{"formula": "dissociation of adsorbed SiH2F2 into SiH2F* and F* on Si-terminated CoSi2(111)", "xc": "optB88-vdW//rev-vdW-DF2", "remark": "the same calculation in rev-vdW-DF2 missed its lab check", "forward barrier Ea,fwd, referenced to the adsorbed reactant [eV]": 0.93, "ETS relative to the gas-phase reactant [eV]": 0.65}
{"formula": "reaction Ta(N(CH3)2)2N* → Ta(N(CH3)2)2* + N* on N-terminated ε-TaN(10-11)", "xc": "rev-vdW-DF2", "remark": "this method missed its lab check; the saddle has no imaginary mode on a rigid slab", "forward barrier Ea,fwd, referenced to the adsorbed reactant [eV]": 1.62}
{"formula": "the reaction MoOCl* → MoO* + Cl* on Mo/N-terminated β-Mo2N(001)", "xc": "r2SCAN+rVV10//rev-vdW-DF2", "remark": "the same calculation in rev-vdW-DF2 missed its lab check; the saddle has no imaginary mode on a rigid slab", "forward barrier Ea,fwd, referenced to the adsorbed reactant [eV]": 1.21}
{"formula": "H-elimination step cyclo[CCHCH(O)CH2CH2CH]* → cyclo[CCCH2CH2CH(O)CH]* + H* on an W(110) slab", "xc": "optB88-vdW//rev-vdW-DF2", "remark": "the same calculation in rev-vdW-DF2 missed its lab check", "forward barrier Ea,fwd, referenced to the adsorbed reactant [eV]": 0.38}